First-principles data

compound, system, functional, remark, a_iso(²⁷Al) [MHz], b(²⁷Al) = (A∥ − A_iso)/2 [MHz]
corundum (Al2O3), "Si atom occupying an Al lattice site neighboring a H interstitial, charge -1, spin 1/2, about C3 symmetry, nucleus: Al with 6 O at 1.78 to 1.99 Å, 3.94 Å from the atom with the most spin, mean of 3 alike", DD-PBE0 on HSE06 geometries, the isotropic part lacks core polarization, 4.71, 0.49
w-AlN, "O atom occupying a N lattice site neighboring a H interstitial, charge +1, spin 1/2, about Cs symmetry, nucleus: Al with 4 N at 1.88 to 1.90 Å, 4.01 Å from the atom with the most spin", HSE06, this charge is never the stable one; the isotropic part lacks core polarization, 20.6, 2.16